{"compound": "V2AlC", "space_group": "P63/mmc, hexagonal", "system": "point defect Be_i", "method": "RPBE on r2SCAN geometries", "remark": "not checked against measurements", "solution energy (against bulk Be) [eV]": 1.83}
{"compound": "hydroxylated ZnO (wurtzite) (0001), 5.6 bridging OH/nm^2", "system": "reaction O-GaCl2* + H2O → O-GaCl(OH)* + HCl (co-reactant's ligand exchange; following O-H* + GaCl3 → O-GaCl2* + HCl; the grafted Ga is bonded to one O and one OH of the surface), surface supercell of 1.08 nm²", "method": "rev-vdW-DF2//r2SCAN+rVV10", "remark": "r2SCAN+rVV10 missed its lab check on barriers; the barrier may be largely the molecule's release from another site; the polar slab has an unscreened field; the products lie above the transition state; the reference surface relaxed to a lower form; the saddle covers only part of the step", "activation barrier (from the adsorbed state) [eV]": 1.28, "transition-state energy (relative to the separated reactants) [eV]": 0.21}
{"compound": "free-standing Hf0.5Zr0.5O2 slab (parent phase: polar orthorhombic Pca21, orientation: (101), cation layers: 8)", "system": "Ps along c, interleaved Hf and Zr atomic layers, each surface carrying 3 H2O and the positive one donating 1 H⁺ to the negative one, counts per 37 Å² cell", "method": "PBEsol on r2SCAN+rVV10 geometries", "remark": "not checked against measurements", "energy relative to the bulk monoclinic (P21/c) phase and free H2O at 0 K [meV per cation]": -0.4}
{"compound": "hydroxylated ZrO2(-111) of the monoclinic phase, with 4.5 bridging OH groups per nm²", "system": "reaction O-H* + Zr(NEt2)4 → O-Zr(NEt2)3* + HNEt2 (first ligand exchange), simulation cell of area 1.33 nm²", "method": "rev-vdW-DF2//r2SCAN+rVV10", "remark": "not checked against measurements", "reaction energy (from the separated reactants to the separated products) [eV]": -2.40, "reaction energy (from the separated reactants to the separated products, at the best site found) [eV]": -2.48, "reaction energy (from the separated reactants to the adsorbed products, before desorption) [eV]": -2.33}